KCeVWO6 [#8]; r²SCAN+U; separation of the two highest valence bands in the VBM spin channel: 0.18 eV
La2ScPt3Ge4 [P-4m2]; r²SCAN; ⟨q_Bader⟩(La): 1.62 e; ⟨q_Bader⟩(Sc): 1.55 e; ⟨q_Bader⟩(Pt): -1.32 e; ⟨q_Bader⟩(Ge): -0.21 e
CrVO3 [#148]; r²SCAN+U; E_hull: 1 meV per atom; D_calc: 5.05 g/cm3
KNpSnCl6 [#163]; r²SCAN+U; K-site Vzz: 0.24 ×10²¹ V/m²; quadrupole asymmetry parameter for potassium: 0.00; abs(CQ) for K: 0.346 MHz; highest K NQR frequency: 0.173 MHz; Sn-site Vzz: 2.22 ×10²¹ V/m²; quadrupole asymmetry parameter for tin: 0.00
HfPt2Ag [#123]; r²SCAN; R(450 nm): 52 %; R(550 nm): 54 %; R(633 nm): 46 %; R(650 nm): 45 %
CoTi3Sn2(PO4)6 [#1]; r²SCAN+U; spontaneous magnetization: 0.075 T
Hf6RhSb2 [#189]; r²SCAN; colour parameter L*: 77; redness (a*): 1; b*: 2; C*ab: 3
Sc2MgCu2 [#127]; r²SCAN; theoretical E_gap: 0.00 eV